Calculated properties

Calculations on Ag2MgSSe3Sn [Cm] with MS2 yield a reciprocal of the direction-averaged inverse hole effective mass of 0.290 m_0.
With PBEsol, we obtain for Cr2V3W7 [Immm] a lowest q = 0 optical phonon frequency ν_opt (minus sign if imaginary) of 124.4 cm^-1.
With optB86b-vdW, we obtain for AlAs3Ga4N2 [R3m] (+0.5% biaxial strain in the (0001) plane) an electronic density of states near the Fermi level (within about 0.2 eV) of 0.109 states/eV per atom.
Calculations on Nb5Fe [P4/mmm] (-0.8% biaxial strain in the (001) plane) with r2SCAN+rVV10 yield a total magnetic moment per atom of 0.1 μ_B/atom.
With PBEsol, we obtain for CaLu3 [P-6m2] a c-axis resistivity–mean free path product of 25.07 10⁻¹⁶ Ω m².
With r2SCAN, we obtain for CuSr [R-3m] (-2% uniaxial strain along [0001]) an electronic density of states near the Fermi level (within about 0.2 eV) of 0.537 states/eV per atom, a Fermi velocity averaged over the Fermi surface of 5.142 10⁵ m/s, an elastic strain energy of 1.389 meV atom⁻¹ and a uniaxial tensile stress (negative in compression) of -0.702 GPa.
Calculations on Al2In2PSb3 [P3m1] with SOGGA (remark: without LO-TO splitting) yield a highest optical phonon frequency at Γ of 409 cm^-1.
Calculations on Cd3MgS2Se2 [R3m] (+1% biaxial strain in the (0001) plane) with HSE06 yield a strain along the (0001) plane normal of -0.787 %.
Calculations on CdLa2O6V [R-3] (on the lattice of MgLa2VO6) with HSE06 yield a total magnetic moment per atom of 0.1 μ_B/atom.
With r2SCAN, we obtain for BaO6SnZr2 [Imm2] a reciprocal of the direction-averaged inverse hole effective mass of 1.034 m_0.
With HSE06, we obtain for Cu2Se2SiTe2Zn [Fmm2] a calculated minimum direct band gap of 1.044 eV.
With BLYP, we obtain for C2CdPTi4 [P-6m2] (on the lattice of Ti4InC2P) an electronic density of states near the Fermi level (within about 0.2 eV) of 0.700 states/eV per atom.
Calculations on Cu2NS8Sb [C2] with r2SCAN+D3(BJ) yield an average distance from the N site to its 4 nearest neighbors of 1.796 Å.
With LDA, we obtain for AgAuSc [I4mm] (+1% uniaxial strain along [110]) an electronic density of states near the Fermi level (within about 0.2 eV) of 0.365 states/eV per atom, a Fermi velocity averaged over the Fermi surface of 5.464 10⁵ m/s, an elastic strain energy of 1.062 meV atom⁻¹ and a uniaxial tensile stress (negative in compression) of 2.055 GPa.
With PBEsol, we obtain for Li3O4Ta [C2/m] a lowest q = 0 optical phonon frequency ν_opt (minus sign if imaginary) of 108.9 cm^-1, a mean phonon thermal conductivity κph at a temperature of 300 K of 7.604 W/mK and a κl,avg (300 K, no isotope scattering) of 7.625 W/mK.
With vdW-DF-cx, we obtain for N2PRb [Fd-3m] a cell volume per atom of 14 A^3/atom.
With PBEsol, we obtain for CdHgSeTe [R3m] (+1% biaxial strain in the (0001) plane) an elastic strain energy of 1.516 meV atom⁻¹ and an average in-plane stress (tensile positive) of 0.765 GPa.
With SevenNet-0 (machine-learned potential), we obtain for CCaNi [P42/mmc] a cell volume per atom of 15 A^3/atom.
With LDA, we obtain for ordered Mg0.5Cd0.5S [I41/amd] a calculated minimum direct band gap of 1.267 eV.
Calculations on NaBeAs [P-6m2] with r2SCAN yield a lattice thermal conductivity κL along c at room temperature of 2.942 W/mK.
Calculations on hcp Ar [P63/mmc] (at 4 GPa) with G0W0+BSE yield an Eb (lowest direct exciton) of 1.563 eV, an E_opt (first bright exciton) of 11.92 eV and an index of refraction n at a wavelength of 589 nm accounting for electron-hole attraction of 1.475. As measured, Ar (solid, Fm-3m) has an exciton binding energy of 2.36 eV (depends on the exciton model applied). As measured, Ar (solid, Fm-3m) at ambient pressure has a refractive index of 1.29 (at 488 nm, 60 K).
Calculations on TiHfCu2Ge4 [P4mm] with TPSS (remark: doubtful: it includes the strain energy of another functional's geometry) yield a formation enthalpy of -0.4 eV atom⁻¹.
Calculations on Br4RaSr [R-3m] with r2SCAN+rVV10 yield a calculated electronic band gap of 4.6 eV.
With r2SCAN, we obtain for HfInNb3Pd [P1] a length of lattice vector a of 5.658 Å, a cell parameter along the b axis of 5.662 Å, a c of 7.263 Å, a D_calc of 10.22 g cm⁻³ and a mean nearest-neighbour distance of 2.815 Å.
Calculations on AsCdInS [R3m] with AM05 yield a lowest q = 0 optical phonon frequency ν_opt (minus sign if imaginary) of 43.29 cm^-1.
With r2SCAN, we obtain for beta1-AlCu3 [Fm-3m] (+0.75% uniaxial strain along [111]) an electronic density of states near the Fermi level (within about 0.2 eV) of 0.256 states/eV per atom, a Fermi velocity averaged over the Fermi surface of 12.20 10⁵ m/s, an elastic strain energy of 0.577 meV atom⁻¹ and a uniaxial tensile stress (negative in compression) of 2.074 GPa.
With HISS, we obtain for HfMg2Zn6 [P6/mmm] an electronic density of states near the Fermi level (within about 0.2 eV) of 0.389 states/eV per atom.
With HSE06, we obtain for Ba2CaO6Se [Fm-3m] (on the lattice of Ba2SrSeO6) a calculated electronic band gap of 4.0 eV.
Calculations on Ba2Zn2SiPb [P-6m2] (+1.5% shear strain between [1-100] and [11-20]) with r2SCAN yield an electronic density of states near the Fermi level (within about 0.2 eV) of 0.278 states/eV per atom, an elastic strain energy of 0.687 meV atom⁻¹ and a shear stress σs of 0.480 GPa.
Calculations on bismuthinite (Bi2S3) [Pnma] (+1.5% biaxial strain in the (100) plane) with MACE-MPA-0+D3(BJ) (machine-learned potential) yield a lowest q = 0 optical phonon frequency ν_opt (minus sign if imaginary) of 12.52 cm^-1.
With HSE06, we obtain for F6KTa [Fm-3m] a formation enthalpy of -3.4 eV atom⁻¹.
With r2SCAN-L, we obtain for pyrite-type N2Sn a calculated minimum direct band gap of 1.612 eV.